DFT results

B2O2S in P-1 by r2SCAN+rVV10 → volume per atom 14.0 Å³/atom
La5Ti4RuO18 in R3 by r2SCANh → volume per atom 12.4 Å³/atom